{"compound": "PbMgSeTe (11-20)", "space_group": "R3m", "system": "film 8.5 angstroms in thickness", "method": "PET-MAD-S 1.6 (machine-learned potential)", "surface energy γ [J m-2]": 0.30}
{"compound": "PbSiAsSb", "space_group": "R3m", "system": "two-dimensional structure, 1-layer slab", "method": "HSE06@PBE", "remark": "doubtful", "electron affinity χ [eV]": 4.04}
{"compound": "Li2Ga2Se3S (010)", "space_group": "Cm", "system": "film 7.9 angstroms in thickness", "method": "PBE+D3", "theoretical bandgap energy [eV]": 1.39}
{"compound": "CoTi", "system": "(110)-oriented film, ~12 Å thick, outermost Ti replaced by Pt", "method": "PBE", "WF [eV]": 4.88}